First-principles data

crystal & case & theory & remark & s contribution to the local spin moment in the PAW sphere [electrons] & p-orbital spin population in the atom's PAW sphere [electrons] & d spin density integrated over the atom's PAW sphere [electrons] \\
\hline
amorphous InGaZnO4 of low density (4.75 g/cm³) & Ga atom (neighbours O at 1.82, 1.83, 1.86 and 1.92 Å; nearest metal In at 2.97 Å; 4.2 Å from the defect) at an O vacancy (charge +1; the missing O was bonded to 1 In, 1 Ga and 1 Zn; nearest metals In at 1.7 Å, Zn at 1.9 Å, Ga at 2.7 Å, Zn at 2.9 Å and Zn at 3.6 Å) & HSE06 on r²SCAN geometries & a learned potential made the glass; this form is never the stable one in HSE06 & 0.004 & 0.005 & 0.001 \\